Formula & Symmetry & Case & Functional & Remark & Result \\
\hline
Si-Si scission by F⁻(aq) (Si model cluster: Si(OH)₃-SiH₃) & - & 1 M etchant, 2 more waters treated explicitly, associative channel & DLPNO-CCSD(T)/CBS//B3LYP-D4 plus ωB97M-V/SMD solvation & this method missed its lab check; B3LYP-D4 and ωB97M-V disagree, so the saddle may be misplaced & ΔG‡(25 °C, largest rise from reactants or any earlier minimum) 40.7 kJ mol⁻¹; common logarithm of the transition-state theory (TST) rate per bond per second in 1 molar etchant at 25 °C 5.7 \\
cubic Al₃Sc & Pm3̄m, no. 221 & W_Sc at the (111) APB, displacement vector 1/2[11̄0] & r2SCAN (VASP) & not checked against measurements; the reference site may not be converged & segregation energy at the site closest to the fault plane (negative = bound) -0.890 eV; change in the fault energy per 1% of sites (of the Sc sites, estimated for a dilute random solution) -10.9 mJ/m² \\